DFT results

Compound, Symmetry, System, Theory, Remark, Bulk modulus B0 [GPa]
trigonal CoPd3Sn4, "P-3m1, no. 164", on the lattice of CoCu3Sn4, DFT-r2SCAN, -, 169
orthorhombic Au6CdSb, "Pmm2, no. 25", -, PET-OMat-S (machine-learned potential), -, 108
cubic CoPt7, "Fm-3m, no. 225", -, DFT-PBEsol, -, 278
hexagonal Ti2Te, "P6_3/mmc, no. 194", -, PET-MAD-S 1.6 (machine-learned potential), -, 99
tetragonal MnIr3Al2, "P4/mmm, no. 123", -, MACE-MPA-0 (machine-learned potential), not the ground state, 257
orthorhombic SrAu2SiS4, "I222, no. 23", -, PET-MAD-S 1.6 (machine-learned potential), -, 31
cubic LiRu3C, "Pm-3m, no. 221", -, DFT-r2SCAN, -, 221
trigonal MgCdBe2S4, "P3m1, no. 156", -, DFT-HSE06, -, 71
W2CoPd4Cu, P4/mmm, -, SevenNet-0 (machine-learned potential), -, 225
tetragonal Cd3LaZr2, "P4/mmm, no. 123", -, SevenNet-l3i5 (machine-learned potential), doubtful: it relaxed to a cell whose proportions differ from the given one's by over 8%, 69
MoCo2Pt, I4/mmm, -, EAM (force field), doubtful, 181
kesterite Cu2ZnSiS4, I-4, -, DFT-PBEsol, -, 90